First-principles data

Au₄Pd₂Ti(100) surface (C2/m), 9.0 Å thick layer / DFT-r2SCAN / mean distance to the closest neighbouring atom: 2.749 Å / slab thickness between the outermost nuclei: 8.231 Å / closest atom–atom distance: 2.700 Å
Au₃CsS₂ (P3̄m1), P_S center, 1 out of 12 / DFT-PBEsol / net magnetic moment of the simulation cell (spin only): 1 Bohr magnetons / highest spin moment of any atom: 0.235 Bohr magnetons
LaBiO2Se (P21/m) / DFT-PBEsol / VRH shear modulus G: 19.75 GPa / isotropic Young's modulus in the Voigt–Reuss–Hill (VRH) scheme: 54.73 GPa / Voigt-Reuss-Hill Poisson ratio ν_VRH: 0.385 / speed of sound (longitudinal, polycrystalline): 3.788 km s⁻¹ / transverse elastic wave velocity in the polycrystal: 1.636 km s⁻¹
Y₅Ge₃ (P6₃/mcm), Au_Ge center, 1 out of 12 / r2SCAN+rVV10 / DOS within ~0.4 eV of E_F: 0.593 states/eV per atom
ZnPtHf (Cmcm) / DFT-PBEsol (remark: without LO-TO splitting) / highest phonon wavenumber at q = 0 (without LO–TO splitting): 226 1/cm
Au₃Pt(110) surface (Pmmm), 7.0 Å thick layer / r2SCAN+SOC / surface energy per unit area: 1.10 J/m²
IrAg₂F₆ (P3̄1m), Pb_Ag center, 16.7% Pb doping / DFT-HSE06 / net magnetic moment of the simulation cell (spin only): 2 Bohr magnetons / highest spin moment of any atom: 0.416 Bohr magnetons
Bi₂PdLa, film, in (101) orientation,, ~8 Å thick, indexed on the ordered crystal's axes / DFT-HSE06 / calculated bandgap: 0.00 eV
Ni₃Pt₂La (P6/mmm) / DFT-PBEsol / bulk modulus B: 171 GPa
RhIr₂(101) surface (P4/mmm), 10.5 Å thick layer / MACE-MPA-0 (machine-learned potential) / surface energy per unit area: 2.76 J/m²
Fe2Ni5 (C2/c), (100) surface, 10.9 Å film / HSE12s / electron work function: 4.01 eV
Zn₄Pt₂Ba(100) surface (P4₂/mnm), 3.9 Å thick layer / DFT-HSE06 / calculated bandgap: 0.00 eV